First-principles data

Zr2InN (No. 194), (10-10) surface plane; PET-MAD; MLIP molecular adsorption energy of N2 (MLIP-relaxed structures) -0.87 eV